Simulation summary

The reaction O-H* + Ru(EtCp)2 → O-Ru(EtCp)* + EtCpH (Ru(EtCp)2 = bis(ethylcyclopentadienyl)ruthenium) at a full inhibitor layer of (dimethylamino)trimethylsilane (bound by SiMe3(NMe2) + H* → SiC3H9* + C2H7N; 3.1 per nm²), less one molecule per cell, on hydroxylated ($\bar{1}$11) surface of monoclinic HfO$_{2}$ with terminal and bridging OH coverages of 2.3 and 2.3 nm⁻², respectively (1.31 nm² cell, gas at 10 Pa) was studied in transition-state theory on rev-vdW-DF2//r2SCAN+rVV10 (remark: not checked against measurements; the reference layer relaxed to a lower form; with estimated vibrations), where its log10 of the net rate per site in s⁻¹ at 150 °C, ignoring competing reactions equals -24.6, its log10 of the net rate per site in s⁻¹ at 250 °C, ignoring competing reactions equals -20.2 and its log10 of the net rate per site in s⁻¹ at 350 °C, ignoring competing reactions equals -17.1.
The reaction O-H* + LaCp3 → O-La(C5H5)2* + CpH (LaCp3 = tris(cyclopentadienyl)lanthanum) at a full inhibitor layer of (dimethylamino)trimethylsilane (bound by SiMe3(NMe2) + H* → SiC3H9* + C2H7N; 2.8 per nm²) on amorphous SiO2 with 4.1 OH per nm² (1.45 nm² cell, gas at 10 Pa) was studied in transition-state theory on rev-vdW-DF2//r2SCAN+rVV10 (remark: not checked against measurements; a spectator ligand has slipped on or left its metal; one patch of a glass that a learned potential made; the slab has a lower form; with estimated vibrations), where its log10 of the net rate per site in s⁻¹ at 150 °C, ignoring competing reactions equals -27.8, its log10 of the net rate per site in s⁻¹ at 250 °C, ignoring competing reactions equals -22.8 and its log10 of the net rate per site in s⁻¹ at 350 °C, ignoring competing reactions equals -19.4.
The reaction MoO2Br* + H2 → MoHO2* + HBr on amorphous WO$_{3}$ with 4.1 OH·nm⁻² representing the native oxide on tungsten, following the surface reaction O-H* + MoO$_{2}$Br$_{2}$ → O-MoO$_{2}$Br* + HBr (1.46 nm² cell, gas at 10 Pa) was studied in transition-state theory on ωB97M-V//r2SCAN+rVV10 (remark: not checked against measurements; one patch of a glass that a learned potential made), where its log10 of the net rate per site in s⁻¹ at 150 °C, ignoring competing reactions equals -9.1, its log10 of the net rate per site in s⁻¹ at 250 °C, ignoring competing reactions equals -6.9, its log10 of the net rate per site in s⁻¹ at 350 °C, ignoring competing reactions equals -5.4 and its log10 of the net rate per site in s⁻¹ at 450 °C, ignoring competing reactions equals -4.3.
Within transition-state theory on rev-vdW-DF2//r2SCAN+rVV10, the reaction C6H9* + H2 → hexyne + H* at a full inhibitor layer of 3-hexyne (bound by hexyne → C6H9* + ½ H2; 3.4 per nm²) on bare Co(0001) (1.47 nm² cell, gas at 10 Pa) (remark: r2SCAN+rVV10 missed its lab check on layers' densities and losses; a higher saddle may lie on the way; a lower path may exist; the loss may only thin the layer) is found to have a log10 of the net rate per site in s⁻¹ at 150 °C, ignoring competing reactions of -2.9, a log10 of the net rate per site in s⁻¹ at 250 °C, ignoring competing reactions of -0.6, a log10 of the net rate per site in s⁻¹ at 350 °C, ignoring competing reactions of 1.0 and a log10 of the net rate per site in s⁻¹ at 450 °C, ignoring competing reactions of 2.0.
The reaction Mo(PhEt)(PhEt·H)* + H2 → Mo(PhEt·H)(H2)* + PhEt (with the co-reactant's H-H bond parted) on amorphous TiO$_{2}$ (4.1 OH per nm²) after chemisorption of Mo(PhEt)2 as O-Mo(PhEt)(PhEt·H)* at O-H* sites, with no ligand released (1.46 nm² cell, gas at 10 Pa) was studied in transition-state theory on rev-vdW-DF2//r2SCAN+rVV10 (remark: not checked against measurements; a higher saddle may lie on the way; a lower path may exist; an unconfirmed saddle; from a constrained structure, not a true saddle; its electronic state is in doubt; one patch of a glass that a learned potential made; the precursor's own reaction is doubtful), where its log10 of the net rate per site in s⁻¹ at 150 °C, ignoring competing reactions equals -12.4, its log10 of the net rate per site in s⁻¹ at 250 °C, ignoring competing reactions equals -9.3, its log10 of the net rate per site in s⁻¹ at 350 °C, ignoring competing reactions equals -7.1 and its log10 of the net rate per site in s⁻¹ at 450 °C, ignoring competing reactions equals -5.6.
Within transition-state theory on r2SCAN+rVV10, the reaction Hf(NMe2)4 → C8H23HfN4* + H* (by C-H scission; Hf(NMe2)4 = tetrakis(dimethylamido)hafnium) at a full inhibitor layer of (dimethylamino)trimethylsilane (bound by SiMe3(NMe2) → SiC5H14N* + ½ H2; 1.9 per nm²) on Ir (111), bare (1.59 nm² cell, gas at 10 Pa) (remark: not checked against measurements; assumes that the H is carried off; with estimated vibrations) is found to have a log10 of the net rate per site in s⁻¹ at 150 °C, ignoring competing reactions of -9.8, a log10 of the net rate per site in s⁻¹ at 250 °C, ignoring competing reactions of -9.4 and a log10 of the net rate per site in s⁻¹ at 350 °C, ignoring competing reactions of -9.1.
The reaction Ru(EtCp)2 → C14H17Ru* + H* (by C-H scission; Ru(EtCp)2 = bis(ethylcyclopentadienyl)ruthenium) at a full inhibitor layer of 1,3-diisopropylimidazol-2-ylidene (bound by IiPr → C9H15N2* + ½ H2; 1.9 per nm²), less one molecule per cell, on Ru (0001), bare (1.57 nm² cell, gas at 10 Pa) was studied in transition-state theory on rev-vdW-DF2//r2SCAN+rVV10 (remark: not checked against measurements; assumes that the H is carried off; with estimated vibrations), where its log10 of the net rate per site in s⁻¹ at 150 °C, ignoring competing reactions equals 4.2, its log10 of the net rate per site in s⁻¹ at 250 °C, ignoring competing reactions equals 4.1 and its log10 of the net rate per site in s⁻¹ at 350 °C, ignoring competing reactions equals 3.9.
The reaction HfCp(NMe2)3 → C11H22HfN3* + H* (by C-H scission; HfCp(NMe2)3 = (cyclopentadienyl)tris(dimethylamido)hafnium) at a full inhibitor layer of (dimethylamino)dimethyl(octyl)silane (bound by SiMe2(nOct)(NMe2) → SiC11H26N* + CH3*; 1.3 per nm²), less one molecule per cell, on W (110), bare (1.48 nm² cell, gas at 10 Pa) was studied in transition-state theory on rev-vdW-DF2//r2SCAN+rVV10 (remark: not checked against measurements; assumes that the H is carried off; the inhibitors move aside, over an unknown barrier; with estimated vibrations), where its log10 of the net rate per site in s⁻¹ at 150 °C, ignoring competing reactions equals 3.9, its log10 of the net rate per site in s⁻¹ at 250 °C, ignoring competing reactions equals 3.8 and its log10 of the net rate per site in s⁻¹ at 350 °C, ignoring competing reactions equals 2.3.
The reaction Mo(cht)(CO)3 → C10H7MoO3* + H* (by C-H scission, on the surface's metal atoms; Mo(cht)(CO)3 = tricarbonyl(cycloheptatriene)molybdenum) at a full inhibitor layer of pyridine (bound by pyridine → C5H4N* + ½ H2; 4.5 per nm²), less one molecule per cell, on bare TiN(100) (1.78 nm² cell, gas at 10 Pa) was studied in transition-state theory on rev-vdW-DF2//r2SCAN+rVV10 (remark: not checked against measurements; a product has no bond to the surface, and might desorb; assumes that the H is carried off; its electronic state is in doubt; with estimated vibrations), where its log10 of the net rate per site in s⁻¹ at 150 °C, ignoring competing reactions equals -26.7, its log10 of the net rate per site in s⁻¹ at 250 °C, ignoring competing reactions equals -22.2 and its log10 of the net rate per site in s⁻¹ at 350 °C, ignoring competing reactions equals -19.2.
The reaction O-H* + InCp → O-In* + CpH (InCp = (cyclopentadienyl)indium) at a full inhibitor layer of (dimethylamino)trimethylsilane (bound by SiMe3(NMe2) + H* → SiC3H9* + C2H7N; 2.7 per nm²), less one molecule per cell, on OH-terminated amorphous Al$_{2}$O$_{3}$ (7.2 OH nm⁻²) (1.11 nm² cell, gas at 10 Pa) was studied in transition-state theory on HSE06-D3(BJ)//r2SCAN+rVV10 (remark: not checked against measurements; one patch of a glass that a learned potential made; the slab has a lower form; with estimated vibrations), where its log10 of the net rate per site in s⁻¹ at 150 °C, ignoring competing reactions equals 2.0, its log10 of the net rate per site in s⁻¹ at 250 °C, ignoring competing reactions equals 1.7 and its log10 of the net rate per site in s⁻¹ at 350 °C, ignoring competing reactions equals 1.5.
The reaction HfCp(OMe)3 → Hf(C5H5)(OMe)2* + OMe* (HfCp(OMe)3 = (cyclopentadienyl)trimethoxohafnium) at a full inhibitor layer of acetylacetone (enol) (bound by Hacac → C5H7O2* + ½ H2; 2.7 per nm²) on Cu (111), bare (1.48 nm² cell, gas at 10 Pa) was studied in transition-state theory on r2SCAN+rVV10 (remark: not checked against measurements; a product has no bond to the surface, and might desorb; an unconfirmed saddle; the inhibitors move aside, over an unknown barrier; the product can fall back, so it assumes a further step that takes 1 s; with estimated vibrations), where its log10 of the net rate per site in s⁻¹ at 150 °C, ignoring competing reactions equals -7.6, its log10 of the net rate per site in s⁻¹ at 250 °C, ignoring competing reactions equals -9.3 and its log10 of the net rate per site in s⁻¹ at 350 °C, ignoring competing reactions equals -10.4.
The reaction Hf(NMe2)4 → C8H23HfN4* + H* (by C-H scission; Hf(NMe2)4 = tetrakis(dimethylamido)hafnium) at a full inhibitor layer of butanethiol (bound by BuSH → C4H9S* + H*; 5.1 per nm²), less one molecule per cell, on bare C54-TiSi2(001) (1.57 nm² cell, gas at 10 Pa) was studied in transition-state theory on rev-vdW-DF2//r2SCAN+rVV10 (remark: not checked against measurements; a product has no bond to the surface, and might desorb; an unconfirmed saddle; assumes that the H is carried off; the slab has a lower form; with estimated vibrations), where its log10 of the net rate per site in s⁻¹ at 150 °C, ignoring competing reactions equals -25.6, its log10 of the net rate per site in s⁻¹ at 250 °C, ignoring competing reactions equals -22.1 and its log10 of the net rate per site in s⁻¹ at 350 °C, ignoring competing reactions equals -19.7.